Simulation summary

Task: estimate the rev-vdW-DF2//r2SCAN+rVV10 result for the removal of one surface atom as GeH2Cl(g) on H-passivated Ge(111) slab, one H per top Ge atom, with 3.2 HCl per square nanometre adsorbed on it (in-plane supercell area: 1.25 nm2) (remark: not checked against measurements; a rebuilt layer, which a real surface needn't reach; an upper bound).
Answer: lowest removal energy found among the sites, with any ligands supplied by the surface 2.97 eV